Si(BO3)Cl (space group No. 4) by r²SCAN+rVV10 → volume 16.0 Å3/atom
Zr3Al3C5 (space group No. 160) by r2SCAN → volume 12.2 Å3/atom
CsPb2Cl9 (space group No. 194) by r²SCAN+rVV10 → volume 35.4 Å3/atom
Na6AuSc5O12 (space group P-1) by r2SCAN → volume 12.0 Å3/atom